- ZnIn8Al6SiP16 (P-4): the study of doping limits (r²SCAN+rVV10, against HSE06's band edges) p-type doping limit above the valence-band top 0.85 eV, n-type doping limit below the conduction-band bottom 0.74 eV, lower doping limit 0.74 eV
- InPtZrLi (No. 216): the study of doping limits (r²SCAN, against HSE06's band edges) p-type doping limit above the valence-band top -0.34 eV, n-type doping limit below the conduction-band bottom 0.38 eV
- Sn₄CdSe₅ (No. 156): the study of doping limits (r²SCAN+rVV10, against HSE06's band edges) p-type doping limit above the valence-band top -0.24 eV, n-type doping limit below the conduction-band bottom 0.28 eV
- CdLi₆Ge₃Te₂Se₄S₄ (No. 5): the study of doping limits (r²SCAN, against HSE06's band edges) p-type doping limit above the valence-band top 1.04 eV, n-type doping limit below the conduction-band bottom 1.07 eV
- B8 BaO: the study of doping limits (r²SCAN+rVV10, against HSE06's band edges) p-type doping limit above the valence-band top 0.01 eV, n-type doping limit below the conduction-band bottom -0.56 eV
- K₂P₃ (No. 69): the study of doping limits (r²SCAN+rVV10, against HSE06's band edges) p-type doping limit above the valence-band top -0.61 eV, n-type doping limit below the conduction-band bottom -0.52 eV
- MgCd2O3 (P-3m1): the study of doping limits (r²SCAN, against HSE06's band edges) p-type doping limit above the valence-band top 0.76 eV, n-type doping limit below the conduction-band bottom -1.13 eV
- MgSrPF (No. 129): the study of doping limits (r²SCAN, against HSE06's band edges) p-type doping limit above the valence-band top 0.33 eV, n-type doping limit below the conduction-band bottom -0.13 eV
- Zr₂Cu₃LiO₆ (No. 193): the study of doping limits (r²SCAN, against HSE06's band edges) p-type doping limit above the valence-band top 0.61 eV
- WBSe₃ (No. 164): the study of doping limits (r²SCAN+rVV10, against HSE06's band edges) p-type doping limit above the valence-band top -1.87 eV
- CsSmS2 (P63/mmc): the study of doping limits (r²SCAN, against HSE06's band edges) p-type doping limit above the valence-band top 0.00 eV, n-type doping limit below the conduction-band bottom -0.89 eV
- Hg11O4I2BrCl (P1): the study of doping limits (r²SCAN+rVV10, against HSE06's band edges) p-type doping limit above the valence-band top 0.83 eV
- MgAl2Se4 (R-3m): the study of doping limits (r²SCAN+rVV10, against HSE06's band edges) p-type doping limit above the valence-band top 0.62 eV, n-type doping limit below the conduction-band bottom 0.45 eV, lower doping limit 0.45 eV
- Cu₂SrO₂ (No. 141): the study of doping limits (r²SCAN+rVV10, against HSE06's band edges) p-type doping limit above the valence-band top 0.02 eV, n-type doping limit below the conduction-band bottom 1.56 eV
- Na₂Sb₂HTe₂O₁₂F (No. 44): the study of doping limits (r²SCAN, against HSE06's band edges) p-type doping limit above the valence-band top 2.13 eV
- 4H-InN (P63mc): the study of doping limits (r²SCAN, against HSE06's band edges) p-type doping limit above the valence-band top 0.07 eV, n-type doping limit below the conduction-band bottom -3.05 eV